First-principles data

* W3GaAl3Ge2 (space group C2): r2SCAN+SOC (remark: doubtful: it includes the strain energy of another functional's geometry) formation energy -0.1 eV per atom
* Sc3Te4 (space group C2/m), (001) surface, 12.6 Å film: r²SCAN work function φ 4.6 eV
* LaMo11Ir4 (space group P1), middle pair: HSE06 (remark: doubtful: the cells may differ in a second way, such as a distortion that only some of them made, so their differences needn't come from the stated change) density of states within about 0.4 eV of the Fermi energy 0.752 states/eV per atom
* Cu2Ga4P2Se3S (space group C2): HSE06 incompressibility 74 GPa
* PbSi7C2 (space group Cm): r²SCAN density of states within about 0.4 eV of the Fermi energy 0.061 states/eV per atom
* YSc4In3N8 (space group P2/m), phosphorus at the nitrogen position (next to 4 In and 2 Sc), 1 in 16: r²SCAN calculated widest gap in the density of states around E_F 1.071 eV, calculated highest occupied to lowest unoccupied eigenvalue gap 1.071 eV
* LaAgSe2O8 (space group P-3m1): r²SCAN threshold energy for strong absorption (10 per micrometer) 4.375 eV, R at 589 nm 9.474 %, refractive index at 589 nm 1.889, optical extinction coefficient at a wavelength of 589 nm 0.000, refractive index at 193 nm 2.018, optical extinction coefficient at a wavelength of 193 nm 0.571
* RbHS (space group P2_1/m), (010) surface, 5.0 Å film: HSE06 surface energy γ 0.2 J/m^2
* Co2AgS4 (space group I4_1/amd), boron at the sulfur position, 1 in 16: N12 (remark: doubtful: it includes the strain energy of another functional's geometry) energy of substitution 2.0 eV
* Ba10As3P3 (space group Amm2): r²SCAN average volume per atom 37 Å³/atom
* CaBi (space group P4/mmm), neutral vacant bismuth site, 32-atom cell: HSE06 density of states within about 0.4 eV of the Fermi energy 0.283 states/eV per atom
* BaSr2S3 (space group P-3m1), neutral antisite barium on the strontium sublattice, 24-atom cell: evGW@r2SCAN calculated widest gap in the density of states around E_F 4.032 eV, calculated highest occupied to lowest unoccupied eigenvalue gap 4.032 eV